{"formula": "Ge(100)-p(2×2) (clean, buckled dimers)", "case": "N atom (bonded to H and 2 C) of intact adsorbed pyrrole, 0.78 nm⁻² coverage", "xc": "r²SCAN on r²SCAN+rVV10 geometries", "remark": "less sure, as electrons probably drifted into a level that the hole pulls down", "Bader atomic charge q(N) in the core-hole final state, hole charge counted [e]": -1.30, "Bader electrons gained by the adsorbate upon core-hole creation (overestimates the charge transfer)": 0.36}
{"formula": "wurtzite AlN", "sg": "P63mc", "case": "B on Al's site next to Sc on Al's site, charge 0, atom: N with 1 B at 1.62 Å, 2 Al at 1.91 to 1.92 Å and 1 Sc at 2.08 Å, 1.6 Å from the defect", "xc": "r2SCAN", "QTAIM atomic charge of N in the ground state [e]": -2.20, "Δq_Bader(N) relative to the pristine bulk [e]": 0.20}
{"formula": "wurtzite GaN", "sg": "P63mc", "case": "Ca on Ga's site next to interstitial Ga, charge 0", "xc": "r2SCAN", "Bader atomic charge at a single N site (distance to defect centre: 4.6 Å) [e]": -1.61}
{"formula": "fully NH-covered TiN(111), with NH on the N sites that continue the bulk lattice", "case": "surface N atom (bonded to 2 H and 3 Ti; donating 2 H bonds to N; 0.2 Å above the adsorbate-free surface's top heavy atom) beside adsorbed atomic H, 1.08 nm⁻² coverage", "xc": "r²SCAN on r²SCAN+rVV10 geometries", "remark": "an idealized termination", "Q_Bader of N (ground state) [e]": -1.47}
{"formula": "h-BN", "case": "C_N defect, at the measured lattice, charge +1, atom: N with 3 B at 1.43 to 1.46 Å, 2.5 Å from the defect", "xc": "r2SCAN", "QTAIM atomic charge of N in the ground state [e]": -2.18, "Δq_Bader(N) relative to the pristine bulk [e]": 0.04}
{"formula": "a-InGaZnO4 functionalized with OH at 6.9 groups/nm²", "case": "N atom (in C4H13N2OTi; bonded to 2 C and Ti) of the adsorbed product of the step O-Ti(NMe2)3* + H2O → O-Ti(NMe2)2(OH)* + HNMe2 (earlier: Ti(NMe2)4 binds at O-H and loses NMe2 as HNMe2), 0.86 nm⁻² coverage", "xc": "r²SCAN on r²SCAN+rVV10 geometries", "remark": "one small patch, and a learned potential made the glass; the surface is metastable, as it has a lower form; the product may have lower forms", "Q_Bader of N (ground state) [e]": -1.25, "Bader atomic charge q(N) in the core-hole final state, hole charge counted [e]": -1.18, "Bader electrons gained by the adsorbate upon core-hole creation (overestimates the charge transfer)": 0.26}
{"formula": "m-HfO2", "case": "N_O-Ti_Hf associate, charge -1, on the O site with 4 Hf at 2.14 to 2.25 Å, atom: N with 1 Ti at 1.94 Å and 3 Hf at 2.16 to 2.25 Å, part of the defect", "xc": "r2SCAN", "QTAIM atomic charge of N in the ground state [e]": -1.59}
{"formula": "amorphous Ta2O5 between TiN(001) electrodes", "case": "N atom (bonded to 5 Ti at 2.07 to 2.14 Å; in the electrode's outer plane) in a stack", "xc": "r2SCAN", "remark": "one small model of the interface", "topological (Bader) charge of N in the ground state [e]": -1.70}
{"formula": "bare (10-10) face of beta-Si3N4", "case": "N atom (in C6H6N; bonded to H and C, and to Si of the surface) of reacted aniline (split into C6H6N (on Si) and H (on N)), 0.76 nm⁻² coverage", "xc": "r²SCAN on r²SCAN+rVV10 geometries", "remark": "other products may be lower", "Q_Bader of N (ground state) [e]": -1.55, "Bader atomic charge q(N) in the core-hole final state, hole charge counted [e]": -1.38, "Bader electrons gained by the adsorbate upon core-hole creation (overestimates the charge transfer)": 0.21}
{"formula": "a-Ta2O5 functionalized with OH at 4.7 groups/nm²", "case": "N atom (in C4H13N2OTi; bonded to 2 C and Ti, and to Ta of the surface) of the adsorbed product of the step O-Ti(NMe2)3* + H2O → O-Ti(NMe2)2(OH)* + HNMe2 (earlier: Ti(NMe2)4 binds at O-H and loses NMe2 as HNMe2), 0.79 nm⁻² coverage", "xc": "r²SCAN on r²SCAN+rVV10 geometries", "remark": "one small patch, and a learned potential made the glass; the surface is metastable, as it has a lower form; the product may have lower forms", "Q_Bader of N (ground state) [e]": -1.27, "Bader atomic charge q(N) in the core-hole final state, hole charge counted [e]": -1.20, "Bader electrons gained by the adsorbate upon core-hole creation (overestimates the charge transfer)": 0.27}
{"formula": "bixbyite (Ia-3) In2O3 with a hydroxylated (111) face carrying bridging OH at an areal density of 3.4 nm⁻²", "case": "N atom (in C8H25HfN4; bonded to 2 C and Hf, and to In of the surface) of reacted Hf(NMe2)4 (turned into C8H25HfN4 (with H from the slab, on In and O)), 0.56 nm⁻² coverage", "xc": "r²SCAN on r²SCAN+rVV10 geometries", "remark": "other products may be lower", "Q_Bader of N (ground state) [e]": -1.27, "Bader atomic charge q(N) in the core-hole final state, hole charge counted [e]": -1.21, "Bader electrons gained by the adsorbate upon core-hole creation (overestimates the charge transfer)": 0.25}
{"formula": "bare Si(100), with buckled dimers (p(2×2))", "case": "N atom (bonded to H, C and Si, and to Si of the surface) of intact adsorbed SiH2(NHtBu)2, coverage 0.42 per nm²", "xc": "r²SCAN on r²SCAN+rVV10 geometries", "remark": "at best metastable, as a reacted form is lower", "Q_Bader of N (ground state) [e]": -1.66, "Bader atomic charge q(N) in the core-hole final state, hole charge counted [e]": -1.47, "Bader electrons gained by the adsorbate upon core-hole creation (overestimates the charge transfer)": 0.29}